Simulation summary

Crystal  Symmetry  Theory  Remark  Magnetic moment per atom [μ_B/atom]
RbNdTe4  P4/nbm, #125  DFT (PBE)  4f moments left out  0.00